Computed values

Within OFR2, Mn<sub>3</sub>N<sub>2</sub> (space group No. 139) (remark: not the ground state) is found to have a magnetization M of 1.4 μ_B/atom.
Within PBEsol, VBO3 (space group R-3) (remark: not the ground state) is found to have a highest spin moment of any atom of 1.741 μ_B.
Within SevenNet-0 (machine-learned potential), ordered Sr<sub>0.5</sub>Ca<sub>0.5</sub>Cd<sub>2</sub>Al<sub>2</sub>N<sub>4</sub> (space group No. 1) is found to have a frequency of the lowest Γ-point optical mode (negative values denote imaginary frequencies) of 54.88 1/cm.
Ba<sub>4</sub>BiO<sub>6</sub> (space group No. 167) was studied in HSE06, where its density of states N(E) averaged over approximately E<sub>F</sub> ± 0.4 eV equals 0.227 states/eV per atom, its polycrystalline shear modulus in the Voigt-Reuss-Hill approximation equals 32.90 GPa, its VRH Young's modulus equals 86.18 GPa, its elastic stiffness constant C<sub>11</sub> equals 109.1 GPa, its elastic stiffness constant C<sub>12</sub> equals 54.09 GPa and its elastic stiffness constant C<sub>13</sub> equals 48.26 GPa.
tetragonal As₂BaMnO₂SrZn₂ (space group I4mm) (+1% biaxial strain in (001), no Poisson relaxation) was studied in BEEF-vdW, where its computed bandgap equals 0.0 eV.
Ca<sub>2</sub>Cu<sub>2</sub>ZnO<sub>2</sub>S<sub>2</sub> (space group No. 139) was studied in HSE06, where its computed bandgap equals 2.2 eV.
WSnS<sub>3</sub>Se (space group No. 6) was studied in rev-vdW-DF2, where its volume per atom equals 22 Å³ per atom.
ordered SnSSe<sub>0.5</sub>Te<sub>0.5</sub> (space group No. 11) was studied in PBEsol, where its optical reflectivity at a wavelength of 589 nm equals 35.92 %, its n(589 nm) equals 3.335, its optical extinction coefficient at a wavelength of 589 nm equals 1.423, its n(193 nm) equals 1.327 and its optical extinction coefficient at a wavelength of 193 nm equals 2.314.
Li2ZnBr2I2 (space group P1) (+2% uniaxial strain along [010]) was studied in r²SCANh, where its computed lowest direct band-gap energy E<sub>dir</sub> equals 4.613 eV.
Within PBEsol, TaRuPt4 (space group F-43m) is found to have a frequency of the lowest Γ-point optical mode (negative values denote imaginary frequencies) of -72.70 1/cm.
Within mTASK, Na<sub>2</sub>CdBr<sub>4</sub> (space group No. 65) (-2.25% strain along the [001] axis, no transverse cell relaxation) is found to have a computed bandgap of 5.4 eV.
Ca<sub>3</sub>Al<sub>3</sub>Ge<sub>2</sub>NbO<sub>14</sub> (space group No. 150) (fixed Ca<sub>3</sub>Al<sub>3</sub>Si<sub>2</sub>NbO<sub>14</sub> cell) was studied in HSE06, where its computed bandgap equals 5.5 eV.
Nb<sub>2</sub>V<sub>3</sub>Mo<sub>2</sub> (space group No. 166) was studied in MACE-MPA-0 (machine-learned potential) (remark: without LO-TO splitting), where its top zone-centre optical mode equals 247 1/cm.
Within HSE12s, a two-dimensional (2D) nanosheet of MgCl<sub>2</sub> (in-plane strain: -0.5%, biaxial) is found to have a computed bandgap of 7.7 eV.
C2H6Mg (space group P21/c) was studied in MS2, where its m<sub>e</sub>* equals 0.45 mₑ.
Within TM, CrNbN<sub>2</sub> (space group No. 8) is found to have a density of states N(E) averaged over approximately E<sub>F</sub> ± 0.4 eV of 0.182 states/eV per atom and a highest spin moment of any atom of 2.437 μ_B.